DFT results

| Compound | Symmetry | Case | Method | Remark | Result | observed |
|---|---|---|---|---|---|---|
| (11-20) hexagonal IrTiGe surface | P-6m2, No. 187 | 4.2 Å slab | HSEsol | doubtful: it includes the strain energy of another functional's geometry | surface energy 2.23 J m-2 | - |
| YNbN2 | Pnma | (010) surface, 6.5 Å film | DFT-HSE06 | doubtful: it includes the strain energy of another functional's geometry | surface energy 2.02 J m-2 | - |
| V2CoPd | P4/mmm | (110) surface, 5.5 Å film | DFT-HSE06 | - | theoretical energy band gap 0.00 eV | - |
| (100) tetragonal Ni2MoSi2 surface | P4/mbm, No. 127 | 13.4 Å slab | DFT (LDA) | doubtful: it includes the strain energy of another functional's geometry | surface energy 2.68 J m-2 | - |
| (110) tetragonal Zn2PdY3 surface | P4/mmm, No. 123 | 7.5 Å slab | DFT-r2SCAN | doubtful | D(E) averaged from about 0.2 eV below to about 0.2 eV above EF 0.902 states/eV per atom | - |
| tetragonal CoZr2 | I4/mcm, No. 140 | Ti_Zr defect, 1-in-16 replacement | r²SCAN+SOC | doubtful: it includes the strain energy of another functional's geometry | ΔE_sub 0.14 eV | - |
| orthorhombic Zn2Cd2S3Se | Fmm2, No. 42 | neutral S_i defect, vs. pure elements, 32 atoms/cell | MS-B86bl | doubtful: it includes the strain energy of another functional's geometry | formation enthalpy 1.73 eV | - |
| hexagonal potassium bismuthide | P6_3/mmc, No. 194 | - | DFT-HSE06 | - | a 6.189 Å; lattice parameter c 10.99 Å; crystal density 2.971 g/cm3; mean nearest-neighbor separation 3.609 Å; minimum atomic pair distance r_min 3.573 Å | a = 6.178, c = 10.933 Å (Na3As type), density 2.98 g/cm³ |